Computed values

HSE06 hybrid DFT run on an O vacancy with added 2 H near the interface of nitrided SiO2 on the polar faces of 4H-SiC, 0.9 Å into the amorphous SiO2 from interface 1, the Si face, (0001), of 4H-SiC against nitrided SiO2 (remark: one site in one model; one charge is only metastable; this method missed its lab check) finished: +1/0 CTL referenced to the 4H-SiC VBM = -0.34 eV